First-principles data

compound; functional; minimum Mo–Mo separation [angstrom]
Σ89 (994)[1-10] symmetric tilt grain boundary in bcc Mo; r2SCAN meta-GGA; 2.40